crystal, space group, theory, result
NaCdAuTe2, Pccm, r2SCAN+rVV10, electric field gradient (EFG) Vzz at sodium nuclei 0.28 ×10²¹ V/m²; Na quadrupolar asymmetry parameter ηQ 0.45; magnitude of CQ(Na) 0.713 MHz; highest ν_NQR(Na) 0.368 MHz; electric field gradient (EFG) Vzz at cadmium nuclei -4.32 ×10²¹ V/m²; Cd quadrupolar asymmetry parameter ηQ 0.35
CaMg5In2, Immm, r2SCAN, electric field gradient (EFG) Vzz at calcium nuclei 1.60 ×10²¹ V/m²; Ca quadrupolar asymmetry parameter ηQ 0.20; magnitude of CQ(Ca) 1.58 MHz; highest ν_NQR(Ca) 0.337 MHz; electric field gradient (EFG) Vzz at indium nuclei 12.6 ×10²¹ V/m²; In quadrupolar asymmetry parameter ηQ 0.09
BaPt6B4, P-3m1, r2SCAN, electric field gradient (EFG) Vzz at barium nuclei 13.9 ×10²¹ V/m²; Ba quadrupolar asymmetry parameter ηQ 0.00; magnitude of CQ(Ba) 79.5 MHz; highest ν_NQR(Ba) 39.8 MHz
Fe3NiRh4, Pmmm, r2SCAN, electric field gradient (EFG) Vzz at nickel nuclei -2.83 ×10²¹ V/m²; Ni quadrupolar asymmetry parameter ηQ 0.50; magnitude of CQ(Ni) 11.1 MHz; highest ν_NQR(Ni) 5.76 MHz
Rb2La2CeS6, C2/m, r2SCAN+rVV10, electric field gradient (EFG) Vzz at rubidium nuclei -4.24 ×10²¹ V/m²; Rb quadrupolar asymmetry parameter ηQ 0.12; magnitude of CQ(Rb) 13.7 MHz; highest ν_NQR(Rb) 6.87 MHz; electric field gradient (EFG) Vzz at lanthanum nuclei 8.23 ×10²¹ V/m²; La quadrupolar asymmetry parameter ηQ 0.01
C2H4N8O2Rb2, P21/c, r2SCAN+rVV10, electric field gradient (EFG) Vzz at rubidium nuclei -1.66 ×10²¹ V/m²; Rb quadrupolar asymmetry parameter ηQ 0.44; magnitude of CQ(Rb) 5.35 MHz; highest ν_NQR(Rb) 2.76 MHz; electric field gradient (EFG) Vzz at carbon nuclei 1.18 ×10²¹ V/m²; C quadrupolar asymmetry parameter ηQ 0.92
Ti4IrC2, Cmcm, r2SCAN, electric field gradient (EFG) Vzz at carbon nuclei 0.21 ×10²¹ V/m²; C quadrupolar asymmetry parameter ηQ 0.59
CsLiCu2Cl4, I222, r2SCAN+rVV10, electric field gradient (EFG) Vzz at chlorine nuclei 9.52 ×10²¹ V/m²; Cl quadrupolar asymmetry parameter ηQ 0.24; magnitude of CQ(Cl) 18.8 MHz; highest ν_NQR(Cl) 9.50 MHz
Ba4SrIn, P4/mmm, r2SCAN, electric field gradient (EFG) Vzz at strontium nuclei -2.15 ×10²¹ V/m²; Sr quadrupolar asymmetry parameter ηQ 0.00; magnitude of CQ(Sr) 15.9 MHz; highest ν_NQR(Sr) 2.65 MHz; electric field gradient (EFG) Vzz at indium nuclei -6.23 ×10²¹ V/m²; In quadrupolar asymmetry parameter ηQ 0.00
Ra3Bi2O6, I4/mmm, r2SCAN, electric field gradient (EFG) Vzz at bismuth nuclei -53.2 ×10²¹ V/m²; Bi quadrupolar asymmetry parameter ηQ 0.00; magnitude of CQ(Bi) 543 MHz; highest ν_NQR(Bi) 90.5 MHz
CsKCuCl4, P21/m, r2SCAN+U+rVV10, electric field gradient (EFG) Vzz at cesium nuclei -0.74 ×10²¹ V/m²; Cs quadrupolar asymmetry parameter ηQ 0.50; magnitude of CQ(Cs) 0.062 MHz; highest ν_NQR(Cs) 0.013 MHz; electric field gradient (EFG) Vzz at potassium nuclei 1.41 ×10²¹ V/m²; K quadrupolar asymmetry parameter ηQ 0.15
Ca8Ag2Bi, C2/m, r2SCAN, electric field gradient (EFG) Vzz at silver nuclei 3.92 ×10²¹ V/m²; Ag quadrupolar asymmetry parameter ηQ 0.68; electric field gradient (EFG) Vzz at bismuth nuclei 32.0 ×10²¹ V/m²; Bi quadrupolar asymmetry parameter ηQ 0.55; magnitude of CQ(Bi) 326 MHz; highest ν_NQR(Bi) 53.0 MHz
infinite-layer SrFeO2, -, r2SCAN+U, electric field gradient (EFG) Vzz at oxygen nuclei -5.35 ×10²¹ V/m²; O quadrupolar asymmetry parameter ηQ 0.81; magnitude of CQ(O) 3.31 MHz; highest ν_NQR(O) 0.905 MHz
CaMnCoP2, I-4m2, r2SCAN, electric field gradient (EFG) Vzz at calcium nuclei -0.58 ×10²¹ V/m²; Ca quadrupolar asymmetry parameter ηQ 0.00; magnitude of CQ(Ca) 0.570 MHz; highest ν_NQR(Ca) 0.122 MHz; electric field gradient (EFG) Vzz at manganese nuclei 2.23 ×10²¹ V/m²; Mn quadrupolar asymmetry parameter ηQ 0.00
Ca5Sn2Bi6, Pbam, r2SCAN+rVV10, electric field gradient (EFG) Vzz at tin nuclei -1.82 ×10²¹ V/m²; Sn quadrupolar asymmetry parameter ηQ 0.42
V2As, Cmce, r2SCAN, electric field gradient (EFG) Vzz at arsenic nuclei -1.49 ×10²¹ V/m²; As quadrupolar asymmetry parameter ηQ 0.27; magnitude of CQ(As) 11.2 MHz; highest ν_NQR(As) 5.67 MHz